First-principles data

At the PBEsol level, Fr2Ag3Au3S4 in P-1 shows a mean interatomic distance between gold and its 2 nearest neighbouring atoms of 2.320 angstrom. According to PBEsol, K3Ag2AuCl6 in C2/m has a mean interatomic distance between gold and its 2 nearest neighbouring atoms of 2.255 angstrom and a mean interatomic distance between silver and its 2 nearest neighbouring atoms of 2.299 angstrom.